{"formula": "PNF2", "sg": "Cmc21", "case": "Sn dopant on a P site (SnP), site fraction 1/8", "xc": "LAK", "total magnetization of the cell [μ_B]": 1, "max. atomic spin moment m_s [μ_B]": 0.580}